potassium tungsten cobalt arsenide (K3W2Co4As6) (I4/mmm, no. 139) by r2SCAN => average volume per atom 20.2 Å3/atom
actinium platinum germanide (Ac2PtGe) (Amm2, no. 38) by r2SCAN => average volume per atom 29.3 Å3/atom